RPBE//r2SCAN+rVV10 gives the reaction Al* + F* + HBr(g) → AlBr* + HF(g) at a top Al atom (originally bonded to 4 F and 2 O) on AlOF in the amorphous phase (in a rebuilt form of the surface, 1.39 nm² cell) (remark: not checked against measurements; one site of one small amorphous model) a reaction energy of ligand uptake of 0.49 eV.
optB88-vdW//r2SCAN+rVV10 predicts that the reaction Ru(EtCp)2 → C14H17Ru* + H* (by C-H scission; Ru(EtCp)2 = bis(ethylcyclopentadienyl)ruthenium) at a full inhibitor layer of hexafluoroacetylacetone (enol) (bound by Hhfac → C5HO2F6* + ½ H2; 2.7 per nm²), less one molecule per cell, on clean (111) surface of copper (1.48 nm² cell) (remark: not checked against measurements; the inhibitors move aside, over an unknown barrier) has a final-state energy with products adsorbed, relative to reactants at infinite separation of -0.65 eV.
r2SCAN ΔSCF predicts that an O atom (neighbours Ga at 1.85 Å (which has 4 O), Ga at 1.87 Å (4 O), Zn at 1.96 Å (4 O)) in amorphous InGaZnO4 of low density (5.53 g/cm³) (defect-free, quenched sample 4) (remark: not checked against measurements; a learned potential made the glass) has an O 1s core-level shift (CLS) from the mean O binding energy in the pristine film of 0.63 eV.
ωB97M-V/SMD//B3LYP-D4 predicts that the breaking of the Si-O bond of Si(OH)₃-OH with HF as the aqueous etchant (2 further explicit waters, etchant at 1 mol/L, associative path) (remark: this method missed its lab check) has an electronic energy of the product complex relative to the isolated reactants of -63.0 kJ/mol.
BEEF-vdW on rescaled rev-vdW-DF2 geometries gives Si substituting for one Ir atom at a depth of 1.8 Å in Ir(100) (remark: the same calculation in rev-vdW-DF2 missed its lab check on pure metals; the real surface reconstructs, unlike this one) a formation energy of substitutional Si on the Ir site (referenced to the elemental solids) of -0.53 eV and an E_segr from a like site at 3.8 Å depth to this site (negative if exothermic) of -0.33 eV.
r2SCAN-D4//ωB97X-D3(BJ) gives electron-impact dissociative attachment of SbFBr₂ gas forming SbBr₂ and F⁻ (remark: not checked against measurements) a reaction threshold energy from thermochemistry at 0 K of 1.26 eV.
HSE06 predicts that near-interface regular Al–O bond, a-Al₂O₃ on a-In₃GaZn₂O₈ (2.8 Å into the amorphous Al2O3 from interface 2, total charge 0, reaction: Al-O + H2 → Al-H + H-O) (remark: one path at one site in one model; the products have a lower arrangement; not checked against measurements) has a back-reaction barrier, Eb,rev of 0.13 eV and a reaction energy (negative = exothermic) of 0.44 eV.
r2SCAN on r2SCAN+rVV10 geometries predicts that one CH4 molecule in hydrogenated amorphous silicon carbide (SiC:H) with 42% H (modelled as Si40C44H60) (at one cell's lowest site, centred 2.24 Å from the nearest atom of the undisturbed glass, closest contact H to H 2.03 Å) (remark: not checked against measurements; the glass is a bond-switching model) has a solution energy E_sol (gas-phase reference, negative = bound) of 0.45 eV.
ωB97M-V/SMD//B3LYP-D4 predicts that Ge–Si bond cleavage in Ge(SiH₃)₂(OH)-SiH₃ (a cluster model of SiGe) by F⁻ in aqueous solution (3 further explicit waters, etchant at 1 mol/L, associative path) (remark: this method missed its lab check) has a ΔG of the reactant complex vs. separated reactants (25 °C) of 23.3 kJ/mol, a free-energy difference at 25 °C (first intermediate, an adduct, minus separated reactants) of 34.5 kJ/mol, a G_rel(TS2) at 25 °C (Ge–Si bond rupture, isolated reactants = 0) of 140.4 kJ/mol, a G(INT2) − G(separated reactants) at 25 °C (bond broken, new group on the center) of 131.5 kJ/mol, a ΔG(TS3, H transfer) vs. separated reactants at 25 °C of 142.2 kJ/mol and a ΔG of the product complex vs. separated reactants (25 °C) of 26.8 kJ/mol.
rev-vdW-DF2 predicts that CH₃ on C/Mo(321) at an C precoverage of 5.4 atoms/nm² (1.11 nm² cell) (remark: this method missed its lab check on clean surfaces; the surface itself rearranges; the layer rearranges into a lower form than its reference) has an adsorption energy ΔE_ads (exothermic negative) of -3.09 eV and a coverage-induced change in adsorption energy from the clean surface (positive if weaker) of -0.27 eV.
r2SCAN+rVV10 gives the reaction O-H* + HfCp2Cl2 → O-Hf(C5H5)Cl2* + CpH (HfCp2Cl2 = dichlorobis(cyclopentadienyl)hafnium) at a full inhibitor layer of acetic acid (bound by AcOH + OH* → C2H3O2* + H2O; 3.4 per nm²) on a-SiO₂ (4.1 OH/nm²) (1.45 nm² cell) (remark: not checked against measurements; one patch of a glass that a learned potential made; the slab has a lower form) a reaction energy including product desorption, relative to the separated reactants of -0.28 eV.
r²SCAN gives La3Tl5 (Cmcm) (r2SCAN structure, axes b < a < c) a ρλ along the a axis at constant λ of 30.7 ×10⁻¹⁶ Ω m², a ρ₀λ product along b (constant mean free path approximation) of 35.7 ×10⁻¹⁶ Ω m², a resistivity–mean free path product for transport along c, constant-λ approximation of 30.7 ×10⁻¹⁶ Ω m² and a ρ0λ from the directionally averaged conductivity in the constant-mean-free-path approximation of 32.2 ×10⁻¹⁶ Ω m².